Calculated properties

NaMnCrTe2 in #119; r2SCAN+rVV10; calculated VBM–CBM gap: 0.48 eV
K2YIO6 in #225; DFT-PBE; density: 4.51 g/cm^3; cohesive energy: 4.27 eV/atom